{"compound": "Si2CN4", "space_group": "Aea2", "system": "Cl on N's site, on the 8b site with 1 C neighbours at a mean 1.21 Å", "method": "r2SCAN", "distance from the Cl atom to its nearest neighbour, C (charge +2) [Å]": 1.57, "displacement of the Cl atom from the lattice site (charge +2) [Å]": 1.67, "distance from the Cl atom to its nearest neighbour, Si (charge 0) [Å]": 2.04, "displacement of the Cl atom from the lattice site (charge 0) [Å]": 0.69}